- MnCr2Se4 (P-1): AM05 (remark: doubtful: it includes the strain energy of another functional's geometry) ΔHf -0.42 eV/atom
- actinium zinc vanadium nitride AcZn₂VN₄ (#121), uniaxial [001] strain of +2%, laterally clamped: r²SCAN+rVV10+SOC theoretical minimum direct energy gap 1.817 eV
- NaPbSb (F-43m): BEEF-vdW ΔHf -0.19 eV/atom
- WC-type MoC, under biaxial strain of +2% in the (101̄0) plane: WC theoretical Eg 0.00 eV [observed: unstrained MoC (NaCl type, Fm-3m): band gap 0 eV (a metal, no gap)]
- spinel MgV₂O₄, under uniaxial strain of +0.8% in the [001] direction: HSE06 hybrid DFT (remark: not the ground state) net magnetic moment μ 0.57 Bohr magnetons per atom
- SrGa₂Se₂Te₂ (#66), constrained to the BaGa₂Se₂Te₂ lattice: GGA-PBEsol wavenumber of the lowest-lying optical phonon at the Brillouin zone centre (negative if imaginary) 34.11 cm⁻¹
- In2GaAl3P6 (P-4m2): GGA-PBEsol single-crystal elastic constant C13 60.93 GPa, single-crystal elastic constant C33 115.0 GPa, single-crystal elastic constant C44 52.82 GPa, Poisson's ratio (Voigt–Reuss–Hill average) 0.280, empirically estimated Vickers hardness 6.198 GPa, polycrystalline longitudinal sound velocity 6.128 km s⁻¹
- Au₂HgGeTeSSe₂ (#1): SG4 hole effective mass (harmonic mean over directions) 0.281 m_e
- intermetallic FeNi₃Al₄ (#123), under biaxial strain of +1.2% in the (100) plane: PET-OMAD-S (machine-learned potential) E_strained − E_unstrained 1.651 meV per atom, mean in-plane stress σ∥ (positive = tensile) 1.914 GPa
- Sc2B3N5 (Imm2): GGA-PBEsol wavenumber of the lowest-lying optical phonon at the Brillouin zone centre (negative if imaginary) 135.5 cm⁻¹
- intermetallic HfIrAu₂ (#123): r2SCAN meta-GGA volume 17.0 Å³ per atom
- MgZn₃Ge₄As₈ (#1): GGA-PBEsol volume 22.9 Å³ per atom